DFT results

Calculations on Hg₄SSe₂Te in P-4m2 with PET-OMat-S (machine-learned potential) (remark: without LO-TO splitting) yield a top zone-centre optical mode of 201 1/cm.

Calculations on Ta₄Nb₄MnFe in Cmmm (uniaxial [010] strain of +1.6%) with DFT (r2SCAN) (remark: without LO-TO splitting) yield a top zone-centre optical mode of 262 1/cm.

Calculations on VRu₂Hg in Fm-3m (at 10 gigapascals) with DFT (LDA) (remark: without LO-TO splitting) yield a top zone-centre optical mode of 227 1/cm.

Calculations on HfZr₃Pt₈ in Immm with DFT (r2SCAN) (remark: without LO-TO splitting) yield a top zone-centre optical mode of 192 1/cm.

Calculations on HfTi₂N₂ in Immm (at 2.5 gigapascals) with PET-OMat-S (machine-learned potential) (remark: without LO-TO splitting) yield a top zone-centre optical mode of 596 1/cm.

With DFT (PBEsol), we obtain for Nb3MoRu2 in Cmmm (+1.5% biaxial strain in the (001) plane) (remark: without LO-TO splitting) a top zone-centre optical mode of 240 1/cm.

With GFN1-xTB (tight binding), we obtain for Ge₃Si₂ in Imm2 (remark: without LO-TO splitting) a top zone-centre optical mode of 426 1/cm.

With hybrid DFT (HSE06), we obtain for Mg₂TiAl in P4/mmm (remark: without LO-TO splitting) a top zone-centre optical mode of 329 1/cm.

With PET-MAD-S 1.6 (machine-learned potential), we obtain for TiCuGaAl in Pmmm (remark: without LO-TO splitting) a top zone-centre optical mode of 359 1/cm.

Calculations on SrMnCoP₂ in I-4m2 with hybrid DFT (HSE06) (remark: without LO-TO splitting) yield a top zone-centre optical mode of 441 1/cm.

With rVV10, we obtain for Hf2SnS2Se4 in P3m1 (-2% uniaxial strain along [11-20]) (remark: without LO-TO splitting) a top zone-centre optical mode of 312 1/cm.

With DFT (PBEsol), we obtain for Rb₂NaInF₆ in I4/m (remark: without LO-TO splitting) a top zone-centre optical mode of 497 1/cm.